r2SCAN gives ordered CaAl0.5Ga3.5 (C222) an average volume per atom of 19.8 Å3/atom.
PET-OMAD-S (machine-learned potential) gives ordered Zn4Al0.5Ga0.5 (C2/m) an average volume per atom of 14.7 Å3/atom.
r²SCAN+SOC gives PdPt3Cu4 (Im-3m) an average volume per atom of 13.3 Å3/atom.
PET-OMat-S (machine-learned potential) predicts that Mn2Fe4Co (R3m) has an average volume per atom of 10.9 Å3/atom.
optB88-vdW predicts that BaSeS (Cc) has an average volume per atom of 32.3 Å3/atom.
HSE06 predicts that MgCd4O5 (I4/m) has an average volume per atom of 12.4 Å3/atom.
MACE-MPA-0 (machine-learned potential) gives PdCoNiSn4 (P1) an average volume per atom of 19.0 Å3/atom.
PBEsol gives ordered Y2PTe0.5Se0.5 (C2/m) an average volume per atom of 23.9 Å3/atom.